DFT results

formula; functional; remark; barrier height for holes going from the bottom layer to the top layer [eV]
vertical PtSeS/HfSe2 heterostructure of monolayers; r2SCAN+rVV10 with HSE06 band edges; this method failed a lab check: barrier for holes; 0.811
ZrS3 on SiH; r2SCAN+rVV10 with HSE06 band edges; this method failed a lab check: barrier for holes; 1.09
vertical InSe/PbI2 heterostructure of monolayers; r2SCAN+rVV10 with HSE06 band edges; this method failed a lab check: barrier for holes; -0.346
vertical InSe/GaS heterostructure of monolayers; r2SCAN+rVV10 with HSE06 band edges; this method failed a lab check: barrier for holes; -0.381
vertical In2Se3-tet/HfSSe heterostructure of monolayers; r2SCAN+rVV10 with HSE06 band edges; this method failed a lab check: barrier for holes; -0.668
vertical BiOI/phosphorene heterostructure of monolayers; r2SCAN+rVV10 with HSE06 band edges; this method failed a lab check: barrier for holes; 1.40
vertical HfNCl/BiOBr heterostructure of monolayers; r2SCAN+rVV10 with HSE06 band edges; this method failed a lab check: barrier for holes; -0.471
ZrSSe on WSSe; r2SCAN+rVV10 with HSE06 band edges; this method failed a lab check: barrier for holes; 1.05